Computed values

Within HSEsol, the (110) surface of PtGe2 (Pnnm) (8.5 Å film) (remark: doubtful: it includes the strain energy of another functional's geometry) is found to have a γ$_{surf}$ of 1.15 J/m².